{"formula": "macedonite (PbTiO3)", "case": "W-on-Ti substitution (WTi), dopant-favourable growth limit, (Δμ_W, Δμ_Ti) = (-1.73, -4.66) eV with respect to the elements", "xc": "r2SCAN with HSE06 band edges", "remark": "not checked against measurements", "formation energy with Fermi level at valence band top (charge +2) [eV]": -3.31, "formation energy with Fermi level in mid gap [eV]": -0.25}
{"formula": "isolated system of one neutral scandium atom and one neutral mercury atom", "case": "pair energy minus the sum of the isolated-atom energies, lowest state found", "xc": "scalar-relativistic PBE0", "remark": "not checked against measurements", "interaction energy (1.3 Å apart) [eV]": 50.06, "interaction energy (1.4 Å apart) [eV]": 34.36, "interaction energy (1.5 Å apart) [eV]": 23.97, "interaction energy (1.6 Å apart) [eV]": 16.69, "interaction energy (1.8 Å apart) [eV]": 8.112, "interaction energy (2 Å apart) [eV]": 3.876}
{"formula": "reaction Ir(acac)2* + O* → Ir(acac)* + CH3C(O)2CHC(CH3)O* on Ir(211)", "case": "acac: acetylacetonate", "xc": "RPBE//rev-vdW-DF2", "remark": "this method puts whole depositions too far uphill", "reaction energy (each species adsorbed separately) [eV]": 0.60}
{"formula": "loss of one H atom from adsorbed SiHI2 to the surface, forming SiI2* and H*, on Si-terminated MoSi2(112) in the tetragonal phase", "xc": "RPBE//rev-vdW-DF2", "activation barrier from the adsorbed reactant [eV]": 0.53}
{"formula": "gas-phase dissociative electron attachment e⁻ + SiCpMe → SiCp + CH3⁻", "xc": "B2GP-PLYP-D3(BJ)//ωB97X-D3(BJ)", "remark": "not checked against measurements", "thermochemical threshold energy at 0 K [eV]": 2.95}
{"formula": "gaseous PFCl⁻", "case": "singlet, anion of: chlorofluorophosphorus", "xc": "PBE0-D3(BJ)//ωB97X-D3(BJ)", "electronic energy of the triplet relative to the singlet [eV]": 0.30}
{"formula": "gas-phase reaction Al(CH3CH(CH2)CH3)2(MeCp) → Al(CH3CH(CH2)CH3)2 + MeCp", "xc": "ωB97M-V//PBE0-D3(BJ)", "remark": "not checked against measurements", "reaction enthalpy at 298 K [kJ/mol]": 347.0}
{"formula": "gas-phase dissociation InMePh → InPh + CH3", "xc": "ωB97M-V//ωB97X-D3(BJ)", "remark": "not checked against measurements", "bond dissociation energy at 0 K [eV]": 1.09}
{"formula": "gas-phase ligand exchange Ir(acac)(CO)2 + Al(CH3)2Cl → IrCl(CO)2 + Al(acac)(CH3)2", "case": "acac: acetylacetonate", "xc": "ωB97M-V//ωB97X-D3(BJ)", "Eckart tunneling factor at the highest transition state (100 °C)": 1, "Eckart tunneling factor at the highest transition state (200 °C)": 1, "Eckart tunneling factor at the highest transition state (300 °C)": 1, "Eckart tunneling factor at the highest transition state (400 °C)": 1}
{"formula": "the gas-phase dissociative ionization e⁻ + Si(NMe2)(OH) → Si(OH)⁺ + NMe2 + 2 e⁻", "xc": "B2GP-PLYP-D3(BJ)//ωB97X-D3(BJ)", "remark": "not checked against measurements", "thermochemical threshold energy at 0 K [eV]": 10.60}
{"formula": "gaseous MoOCl(OH)⁻", "case": "doublet, anion of: chloro(hydroxo)oxomolybdenum", "xc": "r2SCAN-D4//ωB97X-D3(BJ)", "electronic energy of the quartet relative to the doublet [eV]": 0.23}
{"formula": "amorphous Ga2O3", "case": "Ga atom (neighbours O at 1.87, 1.88 and 1.90 Å; nearest metal Ga at 2.99 Å; 1.87 Å from the defect) with the most spin in its sphere at an O vacancy (charge +1; the missing O was bonded to 3 Ga; nearest metals Ga at 1.9 Å, Ga at 2.2 Å, Ga at 2.3 Å, Ga at 3.3 Å and Ga at 3.4 Å)", "xc": "DFT-r2SCAN", "remark": "not checked against measurements; a learned potential made the glass; this method's Ga and In couplings were 30 to 70% too small in two measured radicals; the isotropic part lacks core polarization; this form is never the stable one in HSE06", "isotropic ⁶⁹Ga hyperfine coupling [MHz]": 3100, "principal ⁶⁹Ga hyperfine value (smallest in size) [MHz]": 3022, "principal ⁶⁹Ga hyperfine value (middle in size) [MHz]": 3023, "principal ⁶⁹Ga hyperfine value (largest in size) [MHz]": 3254}